Simulation summary

Si(100)-(2×1), with one H on each dimer atom, reaction Si-H* + SbCl3 → Si-SbCl2* + HCl (ligand exchange on a hydrogen-ended surface), 1.18 nm² cell
functional: ωB97M-V//r2SCAN+rVV10 with a CCSD(T) cluster correction
remark: not checked against measurements; a lower path may exist
activation energy from the adsorbed state: 2.24 eV
ΔE‡ measured from the infinitely separated reactants: 1.74 eV
activation energy of the reverse reaction starting from the adsorbed products: 1.86 eV
energetic span of the reaction path, desorption included (largest rise from any state to a later one): 2.24 eV

bromine-passivated Ge(100)-2×1 surface with one bromine atom on each dimer atom, etch step (*Ge)GeBr3 + HBr(g) → *GeH + GeBr4(g) (HBr breaking the last Ge-Ge back bond; once the site has reacted with 2 Br2), 1.28 nm² cell
functional: RPBE//r2SCAN+rVV10
remark: r2SCAN+rVV10 missed its lab check on barriers; a barrierless path may exist; a higher saddle may lie on the way; includes the strain of a crowded layer; other bonds change too; the saddle covers only a later part of the step
activation energy Ea referenced to the path's starting point: 1.51 eV
transition-state energy minus the sum of the isolated reactant energies: -0.94 eV

α-cristobalite SiO2(101) with 4.9 Si-CH3 per 100 Å², etch step (*O)3Si(CH3) + HF(g) + NH3(g) → (*O)3SiF + CH4(g) + NH3(g) (HF replacing CH3, with NH3 as the proton's relay), 1.63 nm² cell
functional: r2SCAN+rVV10
remark: this method missed its lab check on barriers
activation energy from the adsorbed state: 1.53 eV
transition-state energy minus the sum of the isolated reactant energies: 0.51 eV
reverse barrier height measured from the adsorbed product state: 2.59 eV

β-Si3N4(0001) slab capped with 6.0 NH2/nm² and 6.0 NH/nm², etch step (*N)2(*NH)Si(CH3) + H2O(g) → (*N)2(*NH)Si(OH) + CH4(g) (H2O replacing CH3), 1.50 nm² cell
functional: HSE06-D3(BJ)//r2SCAN+rVV10 with a ωB97M-V cluster correction
remark: r2SCAN+rVV10 missed its lab check on barriers; a lower path may exist; the saddle may be that of another motion
activation energy from the adsorbed state: 3.29 eV
transition-state energy minus the sum of the isolated reactant energies: 2.81 eV
reverse barrier height measured from the adsorbed product state: 4.50 eV

bare Ta(110), reaction CCTBA → CO* + C11H10Co2O5* (dissociative adsorption), 1.23 nm² cell
functional: r2SCAN+rVV10
remark: this method missed its lab check on barriers
activation energy from the adsorbed state: 0.22 eV
ΔE‡ measured from the infinitely separated reactants: -10.12 eV
reverse barrier: 0.23 eV

bare m-ZrO2(-111) surface, etch step *OH + *OH → *O + H2O(g) (H2O forming from OH and a neighbouring OH; once the site has reacted with 2 HF), 1.33 nm² cell
functional: rev-vdW-DF2//r2SCAN+rVV10
remark: not checked against measurements; the initial surface may have a lower form
forward activation energy: 1.46 eV
Ea,rev (from the adsorbed products): 0.54 eV

LaF3(0001) surface, ligand transfer F* + Zn(acac)2 → acac* + ZnF(acac), which hands acac to a top La atom (originally bonded to 9 F), 1.33 nm² cell
functional: rev-vdW-DF2//r2SCAN+rVV10
remark: r2SCAN+rVV10 missed its lab check on barriers; a higher saddle may lie on the way; a lower path may exist
activation energy from the adsorbed state: 0.97 eV
relative energy of the transition state, with the separated reactants as zero: -0.58 eV
Ea,rev (from the adsorbed products): 0.19 eV
effective barrier including desorption, defined as the largest rise from any state to a later state: 2.28 eV

otherwise hydrogen-covered, 2×1-reconstructed (001) surface of silicon, reaction GeCl3* + H* → GeCl2* + HCl(g) (elimination from an adsorbed fragment; the group's Cl leaves with the other site's H) at neighbouring atoms of two dimers in one row (Ge-GeCl3 and Ge-H), 2.36 nm² cell
functional: r2SCAN+rVV10
remark: not checked against measurements
reaction barrier: 2.19 eV

anatase TiO2(001) ALD starting surface with 4.7 terminal hydroxyls (OH) per nm², reaction O-Ti(OiPr)3* → O-Ti(OH)(OiPr)2* + MeCH=CH2 (alkene elimination; following O-H* + Ti(OiPr)4 → O-Ti(OiPr)3* + iPrOH; the grafted Ti is bonded to one O and one OH of the surface), 1.28 nm² cell
functional: RPBE//r2SCAN+rVV10
remark: not checked against measurements; the forward barrier counts from a state in which a bond has already changed
transition-state energy relative to an intermediate: 1.86 eV
activation energy of the reverse reaction starting from the adsorbed products: 0.95 eV

GaN(10-10), otherwise clean, with a single Si in the closest top site of the same kind not bonded to the site, reaction CH3* + H* → CH4(g) (recombinative desorption) at two bonded surface atoms (Ga-CH3 and N-H), 1.32 nm² cell
functional: r2SCAN+rVV10
remark: this method missed its lab check on barriers
activation energy barrier (Ea): 2.38 eV
activation energy of the reverse reaction starting from the adsorbed products: 1.00 eV

a-Al2O3 surface, F surface density 7.2 nm⁻², ligand transfer F* + GaCl3 → Cl* + GaFCl2, which hands Cl to a top Al atom (originally bonded to 2 O and 2 F), 1.11 nm² cell
functional: r2SCAN+rVV10
remark: this method missed its lab check on barriers; a higher saddle may lie on the way; a lower path may exist; one patch of a glass that a learned potential made; the surface is metastable, as it has a lower form
activation energy from the adsorbed state: 1.06 eV
relative energy of the transition state, with the separated reactants as zero: -0.50 eV
Ea,rev (from the adsorbed products): 0.01 eV
effective barrier including desorption, defined as the largest rise from any state to a later state: 2.14 eV

β2 phase of the otherwise clean GaAs(001)-(2×4) surface, reaction AsH2C(CH3)3(g) + CH3* → AsHC(CH3)3* + CH4(g) (exchange with a surface group; the molecule's H atom bonds to the surface group's C atom, and the rest of the molecule stays on the surface) at a surface Ga atom at the trench's edge, a neighbouring As bears H, 2.55 nm² cell
functional: rev-vdW-DF2//r2SCAN+rVV10
remark: not checked against measurements
activation energy from the adsorbed state: 1.44 eV
ΔE‡ measured from the infinitely separated reactants: 0.59 eV
activation energy of the reverse reaction starting from the adsorbed products: 1.20 eV

hydroxylated m-HfO2(-111) with 2.3 terminal and 2.3 bridging OH groups per nm², reaction O-W(NtBu)2(NMe2)* + H2O → O-W(NtBu)2(OH)* + HNMe2 (co-reactant's ligand exchange; following O-H* + W(NtBu)2(NMe2)2 → O-W(NtBu)2(NMe2)* + HNMe2; the grafted W is bonded to two O of the surface), 1.31 nm² cell
functional: ωB97M-V//r2SCAN+rVV10
remark: r2SCAN+rVV10 missed its lab check on barriers; a higher saddle may lie on the way; the barrier may be largely the molecule's release from another site
activation energy from the adsorbed state: 2.18 eV
ΔE‡ measured from the infinitely separated reactants: 0.88 eV
activation energy of the reverse reaction starting from the adsorbed products: 1.90 eV